| formula | symmetry | theory | result |
|---|---|---|---|
| Cu-Al compound CuAl4 | R-3m, No. 166 | PET-OMat-S (machine-learned potential) | C44 29.14 GPa; VRH Poisson's ratio 0.359; polycrystalline longitudinal sound velocity 5.778 km s⁻¹; polycrystalline transverse sound velocity 2.706 km s⁻¹; θD from elastic constants 365.6 K |
| Zn3S2Te | P63mc | PET-OMAD-S (machine-learned potential) | C44 22.99 GPa; VRH Poisson's ratio 0.305; polycrystalline longitudinal sound velocity 4.545 km s⁻¹; polycrystalline transverse sound velocity 2.409 km s⁻¹; θD from elastic constants 286.0 K |
| Y-Pd-Al compound Y3PdAl5 | P-62m, No. 189 | PET-MAD-S 1.6 (machine-learned potential) | C44 72.75 GPa; VRH Poisson's ratio 0.213; polycrystalline longitudinal sound velocity 5.678 km s⁻¹; polycrystalline transverse sound velocity 3.430 km s⁻¹; θD from elastic constants 411.6 K |
| Ti-V-Ru compound TiV2Ru | F-43m, No. 216 | PBEsol | C44 50.12 GPa; unscreened plasma energy averaged over polarisation directions 6.476 eV; ρ × λ (directional average) 5.748 10⁻¹⁶ Ω m²; VRH Poisson's ratio 0.361; polycrystalline longitudinal sound velocity 6.261 km s⁻¹; polycrystalline transverse sound velocity 2.921 km s⁻¹ |
| LiGaTe2 | R-3m | HSE06 | C44 14.08 GPa |
| barium titanium sulfide Ba3Ti2S6 | I4/mmm, No. 139 | PET-OMat-S (machine-learned potential) | C44 19.19 GPa; VRH Poisson's ratio 0.280; polycrystalline longitudinal sound velocity 4.485 km s⁻¹; polycrystalline transverse sound velocity 2.478 km s⁻¹; θD from elastic constants 276.3 K |
| W-Ni compound WNi3 | P63/mmc, No. 194 | MACE-MPA-0 (machine-learned potential) | C44 73.40 GPa; VRH Poisson's ratio 0.318; polycrystalline longitudinal sound velocity 5.183 km s⁻¹; polycrystalline transverse sound velocity 2.679 km s⁻¹; θD from elastic constants 390.7 K |
| lithium scandium rhodium phosphide LiScRhP | F-43m, No. 216 | PBEsol | C44 82.71 GPa; VRH Poisson's ratio 0.316; polycrystalline longitudinal sound velocity 6.107 km s⁻¹; polycrystalline transverse sound velocity 3.171 km s⁻¹; θD from elastic constants 444.1 K |